Compound, Theory, Remark, Result
the gas-phase dissociative ionization e⁻ + Zn(OH) → Zn⁺ + OH + 2 e⁻, PBE0-D3(BJ)//ωB97X-D3(BJ), not checked against measurements, 0 K thermochemical threshold energy 11.07 eV
"dissociation of H from adsorbed SiHOC(CH3)(CHC(CH3)(O)), leaving SiOC(CH3)(CHC(CH3)(O))* with H* also adsorbed, on the Ni/Si-terminated (111) facet of NiSi", rev-vdW-DF2, this method missed its lab check; the saddle has no imaginary mode on a rigid slab; the saddle is mainly another motion than the bond's breaking, reaction barrier measured from the adsorbed reactant 0.51 eV